Simulation summary

1. O₂* → 2 O* on CH₂CHCH₂-precovered Ir(111) (1.9 CH₂CHCH₂/nm²), cell cross-section 1.03 nm^2: harmonic transition-state theory on r2SCAN+rVV10//rev-vdW-DF2 (remark: the same calculation in rev-vdW-DF2 missed its lab check on clean surfaces' barriers) 200 °C forward rate constant, log10(k/s⁻¹) 11.3, 300 °C forward rate constant, log10(k/s⁻¹) 11.6, 400 °C forward rate constant, log10(k/s⁻¹) 11.9, log₁₀(k_−1/s⁻¹), reverse step, per site with θ = 1 for each reacting adsorbate, T = 300 °C -8.8
2. Y–Os pair (neutral atoms, isolated), lowest electronic state found, head-on collision, vs. center-of-mass energy: scalar-relativistic PBE0 (remark: not checked against measurements) minimum interatomic separation R_min in a collision at 300 eV 0.941 angstrom, minimum interatomic separation R_min in a collision at 1000 eV 0.706 angstrom, minimum interatomic separation R_min in a collision at 3000 eV 0.519 angstrom
3. Mn–Se pair (neutral atoms, isolated), vs. Ecm, classical scattering on the repulsive part of V(r), lowest state found: scalar-relativistic r2SCAN (remark: not checked against measurements) momentum-transfer cross section at 100 eV 3.77 Å², momentum-transfer cross section at 300 eV 2.34 Å², momentum-transfer cross section at 1000 eV 1.22 Å², momentum-transfer cross section at 3000 eV 0.610 Å²
4. hydroxylated cubic bixbyite Y₂O₃(111) (3.1 bridging OH/nm²), surface O atom (bonded to 3 Y, and to Si of the adsorbate; level with the adsorbate-free surface's top heavy atom) beside the adsorbed product of the step O-H* + SiMe3(NMe2) → O-SiMe3* + HNMe2, adsorbed at a surface density of 0.52 × 10¹⁴ per cm²: PBEsol ΔSCF on r2SCAN+rVV10 geometries (remark: its lab check passed, but had no case like this; the product may have lower forms) EB(O 1s) (adsorbate-free surface E_vac = 0, calibrated to one experimental line) 534.55 eV, O 1s binding energy shift relative to the substrate peak 1.41 eV
5. fcc Cu(111)/N (12 atoms/nm²)/fcc Cu(111) interface, bottom-up stacking order, aligned close-packed rows, the two electrodes twinned with respect to each other: DFT (r2SCAN) (remark: an idealized interface; a lower structure may exist) Q_Bader/A of the N -16.0 e/nm²
6. electron-attachment-induced fragmentation of vapor-phase YCl₂(SH) into YCl(SH)⁻ and neutral Cl: B2GP-PLYP-D3(BJ)//ωB97X-D3(BJ) (remark: not checked against measurements) thermochemical onset at 0 K 3.80 eV
7. amorphous In-Ga-Zn oxide (In:Ga:Zn = 3:1:1), O atom (neighbours In at 2.15 Å (which has 5 O), In at 2.17 Å (4 O), In at 2.24 Å (5 O), In at 2.43 Å (7 O); 2.84 Å from the defect) at an O vacancy holding two H (charge 0; as two H on metals; the missing O was bonded to 3 In; nearest metals In at 2.0 Å, In at 2.2 Å, In at 2.5 Å, Zn at 2.6 Å and In at 3.6 Å): r2SCAN ΔSCF (remark: not checked against measurements; a learned potential made the glass) O 1s core-level shift (CLS) from the mean O binding energy in the pristine film 0.09 eV
8. bare HfO₂(1̄11) in the monoclinic phase, reaction Hf(NEtMe)4 → Hf(NEtMe)3* + NEtMe* (dissociative adsorption), periodic surface cell, 1.31 nm²: ωB97M-V//r2SCAN+rVV10 (remark: not checked against measurements; a more strongly bound state lies off this path) reactant adsorption energy (negative if bound) -3.99 eV